Simulation summary

Compound & Symmetry & System & Functional & Result \\
\hline
Cu1 In1 O6 Sn2 & R3, no. 146 & -4.5% strain along [0001], no Poisson relaxation & DFT-PBEsol & density of states within about 0.2 eV of the Fermi level 0.719 states/eV per atom; energy relative to the unstrained cell 12.26 meV/atom; uniaxial stress, positive in tension -6.706 GPa \\
TaHf2P3 & Immm & at 3 GPa & WC & density of states within about 0.2 eV of the Fermi level 0.504 states/eV per atom \\
Cr4 Ta5 & I4/mmm, no. 139 & (110) in-plane biaxial strain of -3% & DFT (r2SCAN) & density of states within about 0.2 eV of the Fermi level 0.750 states/eV per atom; mean in-plane stress, positive in tension -10.81 GPa \\
Fe1 Mn3 Ti4 & P4/mmm, no. 123 & (100) in-plane biaxial strain of +2% & DFT-PBEsol & density of states within about 0.2 eV of the Fermi level 0.951 states/eV per atom; energy relative to the unstrained cell 11.44 meV/atom; mean in-plane stress, positive in tension 7.422 GPa \\